| Formula | Space group | System | Method | Remark | Result |
|---|---|---|---|---|---|
| initially clean Al(111) surface with F at a coverage of 21.8 × 10¹⁴ cm⁻² | - | recoil ejection of F from the surface, outward normal impulse on an outermost fluorine atom bound to the surface via 2 aluminum neighbors, 0.83 nm² simulation cell at 0 K | r²SCAN+rVV10 on r²SCAN geometries | the same calculation in r2SCAN missed its lab check on differences between elements' cohesive energies | unrelaxed binding energy of F (cost of removal as a neutral atom, all atoms fixed) 8.00 eV |
| vacant O site with 2 N occupying 2 adjacent O sites, near the amorphous HfO2/amorphous SiO2 interface | - | depth in a-HfO2 = 0.3 Å, relative to interface 1 | TASK | one site in one model; involves a charge at which two N have bonded as N2 or its anion; the defect moves or rebonds away from this site; includes a wider rearrangement of the stack; an unsure charge correction; the same calculation in HSE06 missed its lab check | (+4/0) charge transition level above the VBM of amorphous HfO2 1.63 eV |
| aqueous conversion of [Ca(C5H7O2)(OH)(H2O)3] (distorted octahedral, singlet, ligand bound by 2 carbonyl O) to [Ca(C5H7O2)(OH)(H2O)2] (trigonal bipyramidal, singlet, ligand bound by 2 carbonyl O) | - | balanced by liquid water; ligand, in any protonation state: acetylacetonate | PBE0-D3(BJ)/SMD//B3LYP-D4 with no outer waters | not checked against measurements | standard Gibbs energy change at 25 °C 15.7 kJ mol⁻¹ |
| ordered Mg0.75Cd0.25Te | P-43m | point defect Ti_Mg, atomically ordered alloy | DD-RSH-CAM | this method missed its lab check on levels | photoluminescence linewidth at room temperature for recombination of a conduction-band electron with the defect in charge state +1 0.32 eV |
| Al2O3-covered, cation-terminated In0.5Ga0.5As(001) | - | Al atom (bonded to 4 O at 1.69 to 1.97 Å; 2.8 Å from the defect's centre; 3.4 Å into the amorphous Al2O3 from the interface) at an O vacancy (charge +2; 0.8 Å into the amorphous Al2O3 from the interface) in a stack | r²SCAN ΔSCF on HSE06 geometries | atoms' shifts narrowly missed their lab check; one small model of the interface; the alloy is an ordered stand-in; atoms move off their sites; the frozen core made Al's shifts 12% off in test molecules | ΔEB(Al 2p) referenced to the average line position inside the a-Al2O3 layer without the defect 0.81 eV |
| gaseous Fe(CO)3(NMe3) | - | name: tricarbonyl(trimethylamine)iron | G0W0@ωB97X-D3(BJ)//ωB97X-D3(BJ) | not checked against measurements | negative of the energy of occupied level 13 relative to vacuum, counted from the highest, degenerate levels grouped 14.7 eV; negative of the energy of occupied level 14 relative to vacuum, counted from the highest, degenerate levels grouped 15.0 eV; negative of the energy of occupied level 15 relative to vacuum, counted from the highest, degenerate levels grouped 15.0 eV; negative of the energy of occupied level 16 relative to vacuum, counted from the highest, degenerate levels grouped 15.0 eV; negative of the energy of occupied level 17 relative to vacuum, counted from the highest, degenerate levels grouped 15.3 eV; negative of the energy of occupied level 18 relative to vacuum, counted from the highest, degenerate levels grouped 17.0 eV |
| 3C-SiC | F-43m | V on C's site, charge +1, 2 unpaired electrons, V relaxed off the site, like an interstitial beside a vacancy, no free-carrier scattering, 1e20 defects/cm³, 300 K, relaxation-time approximation | HSE06 (partly with r²SCAN force constants) + T-matrix and Boltzmann transport | the same calculation in r2SCAN missed its lab check on dopants that give free carriers; the defect's scattering is probably a little low; leaves out scattering by the defect's spin or reorientation; may not be converged in the phonon mesh | 50% accumulation frequency of the lattice thermal conductivity 1.9 THz; MFP below which phonons contribute 50% of the lattice thermal conductivity 3100 nm |
| m-ZrO2 | - | point defect Tc_Zr, total magnetic moment 1 μB for q = -2 and 2 μB for q = -3 | HISS | the spin is unsure; a lower electronic state was found; one charge is never the lowest (negative U); one vibration describes it poorly; the host also self-traps holes; such values missed their lab check | emission bandwidth at 0 K for hole capture by a center of charge -3 0.42 eV |
| dissociative ionization of the gas-phase pyridine adduct WCl5·py by electron impact into Cl⁺, neutral WCl4·py and 2 electrons | - | py: pyridine | B2GP-PLYP-D3(BJ)//ωB97X-D3(BJ) | not checked against measurements | thermodynamic threshold (T = 0 K) 15.78 eV |
| ZrB2 | P6/mmm | interstitial Ga | PBEsol on r²SCAN geometries | not checked against measurements; may not be converged with the cell's size; it pushes an atom of B off its site | solution energy of Ga relative to bulk Ga 7.94 eV |
| amorphous oxide with a metal composition of In:Ga:Zn = 1:1:2 | - | O atom (bonded to 4 Zn; 3.65 Å from the defect) at an O vacancy (charge +2; the missing O was bonded to 4 Zn; nearest metals Zn at 1.9 Å, Zn at 2.2 Å, Zn at 2.4 Å, Zn at 2.7 Å and Zn at 2.9 Å) | r2SCAN | not checked against measurements; a learned potential made the glass; without the cell's charged background, about 0.2 eV higher per unit of positive charge; with the core hole its sign may differ | initial-state O 1s binding energy relative to the average for oxygen in the defect-free film 0.32 eV; initial-state oxygen 1s core-electron binding energy minus that of the same atom without the defect 0.56 eV |
| gaseous PdF(hfac) | - | name: fluoro(hexafluoroacetylacetonato)palladium | G0W0@ωB97X-D3(BJ)//ωB97X-D3(BJ) | not checked against measurements | negative of the energy of occupied level 25 relative to vacuum, counted from the highest, degenerate levels grouped 26.3 eV; negative of the energy of occupied level 26 relative to vacuum, counted from the highest, degenerate levels grouped 33.7 eV; negative of the energy of occupied level 27 relative to vacuum, counted from the highest, degenerate levels grouped 34.1 eV; negative of the energy of occupied level 28 relative to vacuum, counted from the highest, degenerate levels grouped 38.8 eV |
| gas-phase protolysis ScCp2Cl + N2H4 → Sc(NH2NH)Cp2 + HCl | - | - | ωB97X-D3(BJ) | - | molar reaction entropy ΔrS at T = 298 K and p = 1 bar -33.6 J/(mol K); zero-point vibrational energy contribution to the heat of reaction -13.7 kJ mol⁻¹ |
| bilayer of GaSe-type Ga2SSe (Se-Ga-Ga-S from the bottom) on GaSe in AbbA BaaB stacking | - | stacking listed bottom to top, anions in uppercase, layers strained to a common in-plane lattice constant | optB86b-vdW | not checked against measurements | VBM energy with the top-side vacuum level set to zero -5.970 eV; conduction band edge Ec relative to the vacuum level on the upper side -4.395 eV |
| reaction Sc(N(CH3)2)3* → Sc(N(CH3)2)2* + N(CH3)2* on Al/Sc-terminated Al3Sc(111) precovered with 6.9 CH3 per nm² | - | cell cross-section 2.03 nm^2 | RPBE//rev-vdW-DF2 | getting through the layer probably has a higher barrier; it binds differently on the clean surface | ΔEa,app (covered − clean), with gas-phase reference states 2.81 eV |
| missing N atom near the interface of a SiO2 film on GaN(1-100) | - | 4.4 Å deep in GaN, measured from interface 1, 4-fold coordinated by Ga | HSE06 | one site in one model; a metastable level; this method missed its lab check | ε(+3/+2) − E_VBM, GaN 0.43 eV; (+3/+2) charge transition level below the CBM of GaN 2.78 eV; (+3/+2) charge transition level above the VBM of amorphous SiO2 1.32 eV; thermodynamic transition level (+3/+2), energy below the conduction band minimum of amorphous SiO2 6.15 eV; ε(+2/+1) − E_VBM, GaN 0.37 eV; (+2/+1) charge transition level below the CBM of GaN 2.84 eV |
| reaction MoCp(CO)2(NO)* → Mo(CO)2(NO)* + (Cp)* on Mo(110) precovered with 6.8 O per nm² | - | cell cross-section 1.75 nm^2 | harmonic transition-state theory on rev-vdW-DF2 | this method missed its lab check on clean surfaces' barriers; DFT didn't follow the whole path; the saddle is mainly another motion than the bond's breaking; may be too fast, as any rise to the separated fragments isn't counted | log10 of the reactive sticking coefficient at 300 °C, neglecting site blocking by the layer 0.0 |
| elementary step HfHF* → HfH* + F* at the Hf/N-terminated (100) surface of HfN | - | - | harmonic transition-state theory on rev-vdW-DF2 | this method missed its lab check on barriers | log10 kf(200 °C) in s⁻¹ -3.7; log10 kf(300 °C) in s⁻¹ -0.8; log10 kf(400 °C) in s⁻¹ 1.2; log10 of the reverse reaction rate per site in s⁻¹ at unit coverages and 300 °C 6.5 |
| gas-phase formation of Ta(CH3)2BrCl2 and CH4 from Ta(CH3)3Cl2 and HBr by protonolysis | - | - | ωB97M-V//ωB97X-D3(BJ) | - | κ_Eckart (highest TS, 100 °C) 1.1; κ_Eckart (highest TS, 200 °C) 1; κ_Eckart (highest TS, 300 °C) 1; κ_Eckart (highest TS, 400 °C) 1 |
| Zn at the coherently matched interface of an h-BN bilayer with Cu(111) | - | one impurity atom per 0.66 nm², near-coincidence match of 1:1 surface cells, in-plane rotation 0°, misfit accommodated by straining BN 0.7% and 0.7% | r²SCAN+rVV10 | not checked against measurements; an idealized interface, with no sites tried inside the BN | solute free-surface segregation energy, Cu fracture surface vs bulk Cu substitutional site (negative if favourable) -0.25 eV |
| a 6-layer stack of WSe2 in AbA BcB AbA BcB CaC BcB stacking | - | sites lettered from the bottom, anions in capitals | r²SCAN+rVV10 | not checked against measurements | Ev(Γ) vs. top-surface vacuum level -5.051 eV; projected weight of the highest-energy valence band state on layer 1 from the bottom 1 %; projected weight of the highest-energy valence band state on layer 2 from the bottom 7 %; projected weight of the highest-energy valence band state on layer 3 from the bottom 16 %; projected weight of the highest-energy valence band state on layer 4 from the bottom 33 %; projected weight of the highest-energy valence band state on layer 5 from the bottom 35 % |
| monoclinic Ga2O3 | - | Zn_Ga–Li_i center, charge +1, spin 1/2, on the Ga site with 4 O at a mean 1.84 Å, about C1 symmetry, nucleus: Ga with 6 O at 1.92 to 2.08 Å, 2.01 Å from the atom with the most spin | r²SCAN on HSE06 geometries | the isotropic part lacks core polarization; in a test radical the isotropic part was over 25% off the all-electron value | A_iso(⁶⁹Ga) -50.5 MHz; Ga-69 dipolar hyperfine constant A_dip (A∥ = A_iso + 2A_dip) -0.29 MHz |
| bare GaP(110) | - | etch step (*P)2(*PBr)GaBr → the surface without it + GaBr(g) (GaBr leaving; once the site has reacted with 1 Br2), 1.25 nm² cell | HSE06-D3(BJ)//r²SCAN+rVV10 | not checked against measurements; it's only for a move to another site | reaction energy excluding product desorption 1.95 eV |
| amorphous Ga-Zn mixed oxide with a molar Ga-to-Zn ratio of 2:1 | - | O atom (of a hydroxyl; neighbours Zn at 1.89 Å (which has 4 O), Zn at 1.89 Å (4 O); H at 0.992 Å; 0.99 Å from the defect) at interstitial H (charge +1; as a hydroxyl; nearest metals Zn at 2.3 Å, Ga at 2.4 Å, Zn at 2.5 Å, Ga at 2.7 Å and Ga at 3.2 Å) | LAK with a full core hole on r²SCAN geometries | such values missed their lab check; a learned potential made the glass; includes a lasting rearrangement of the glass | ΔE_onset (O K-edge XAS, relative to the same atom without the defect) 0.92 eV; shift in the center of gravity of the O K-edge absorption relative to the same atom without the defect 0.96 eV |
| gaseous W(CO)5(PMe3) | - | name: pentacarbonyl(trimethylphosphine)tungsten | ωB97X-D3(BJ) | - | distance from the W centre to the nearest ligand C atom 2.031 Å; longest W(center)–C(ligand) distance 2.052 Å; distance between the tungsten and phosphorus atoms 2.471 Å; C-W-C bond angle (min.) 90 degrees; ∠(C–W–C)_max 178 degrees; minimum C-W-P angle 86 degrees |
| amorphous In-Zn oxide (In:Zn = 1:5) | - | Zn atom (bonded to 4 O; 2.87 Å from the defect) at interstitial H (charge -1; as H on metal; nearest metals Zn at 1.6 Å, Zn at 1.6 Å, Zn at 2.6 Å, Zn at 2.7 Å and Zn at 2.9 Å) | r2SCAN | such values missed their lab check; a learned potential made the glass; the structure isn't a minimum in HSE06; usually not the lowest form at this charge; includes a lasting rearrangement of the glass | ⁶⁷Zn quadrupole coupling constant (C_Q) 11.7 MHz; EFG asymmetry parameter η 0.60 |
| bare Ir(111) slab | - | surface Ir atom (bonded to 9 Ir, and to W of the adsorbate; level with the adsorbate-free surface's top heavy atom) beside intact adsorbed WOCl4, adsorbed at a surface density of 0.98 × 10¹⁴ per cm² | PBEsol ΔSCF on r²SCAN+rVV10 geometries | its lab check passed, but had no case like this; partly dissociated, with a bond stretched by over 18%; at best metastable, as a reacted form is lower | Ir 4f7/2 core-level binding energy relative to EF (calibrated against one experimental peak) 60.54 eV; Ir 4f7/2 CLS relative to the substrate component -0.27 eV |
| hydroxylated HfO2(001) of the monoclinic phase, with 7.6 bridging OH groups per nm² | - | reaction O-AlMeCl* + H2O → O-AlCl(OH)* + CH4 (co-reactant's ligand exchange; following O-H* + AlMe2Cl → O-AlMeCl* + CH4; the grafted Al is bonded to two O and one OH of the surface), slab area 1.06 nm² per cell | rev-vdW-DF2//r²SCAN+rVV10 | r2SCAN+rVV10 missed its lab check on barriers; the barrier may be largely the molecule's release from another site | activation energy from the adsorbed state 1.05 eV; transition-state energy relative to the separated reactants 0.06 eV; activation barrier for the reverse reaction, starting from the adsorbed products 1.78 eV |
| ordered Mg0.5Zn0.5Se | P-4m2 | point defect Pd_Zn, atomically ordered alloy | r²SCAN+rVV10 | - | r_min(Pd–Se), charge state q = -2 2.45 Å; off-centre displacement of the Pd atom at charge -2 1.03 Å |
| Si_2O≡Si dangling bond near the Si(001)/HfO2 interface | - | 0.4 Å into the Si from interface 1, the upper (001) face of Si against HfO2, total charge 0, reaction: Si• + HCl → Si-Cl + H | r²SCAN+rVV10 | one path at one site in one model; not checked against measurements | reaction energy ΔEr with non-interacting reactants and non-interacting products 0.38 eV |
| diamond(111), with one H on each top C atom | - | ordered monolayer of the alkyne C10H18 (C-H* + R-C≡CH → C-CH=CHR*, R = octyl), 5.21 molecules per nm², 2 per cell | r²SCAN+rVV10 on rev-vdW-DF2 geometries | not checked against measurements | energy of reaction per attached molecule starting from the unfunctionalised substrate and the gas (negative if downhill) -1.91 eV |
| the intermediate in the aqueous cleavage of the Si-Cl bond of Si(SiH3)3-Cl (a cluster model of silicon after a halogen's etch) by HF2⁻ | - | no further explicit waters, etchant at 1 mol/L, associative path; at this point: adduct | B3LYP-D4/C-PCM | - | Si–Cl(leaving group) distance 2.620 Å; length of the new Si-F bond 1.771 Å; new bond–leaving group bond angle 180 degrees |